Simulation summary

At the r2SCAN level, NiPt3Y4 (space group Pmm2) shows a unscreened plasma energy of free electrons of 4.44 eV, a least unscreened plasma energy over polarisations of 3.09 eV, a lowest plasmon of 12.07 eV, a plasmonic quality −ε1/ε2 at 633 nm of 0.09, a sunlight absorbed by an opaque piece of 43 % and a daylight through a 10 nm film of 31 %.
At the r2SCAN level, Er5Si3 (space group P63/mcm) shows a mean Bader basin volume (Er) of 18.7 Å³ and a mean Bader basin volume (Si) of 31.0 Å³.
At the r2SCAN level, Ag2BiLaO2Se2 (space group P4mm) shows a distance to the next valence band of 0.00 eV.
At the r2SCAN level, PtSr2Zn2 (space group C2/m) shows an elastic constant (C11) of 56.1 GPa, an elastic constant (C12) of 33.5 GPa, an elastic constant (C13) of 23.7 GPa, an elastic constant (C22) of 65.4 GPa, an elastic constant (C23) of 38.5 GPa and an elastic constant (C33) of 61.4 GPa.